Computed values

Compound & Functional & Remark & Reaction energy relative to isolated adsorbed species, without coadsorbate interactions [eV] \\
\hline
Al(C2H5)F2* → Al(C2H5)F* + F* on Al/Ru-terminated RuAl(110) & optB88-vdW//rev-vdW-DF2 & this method puts whole depositions too far uphill & 0.57 \\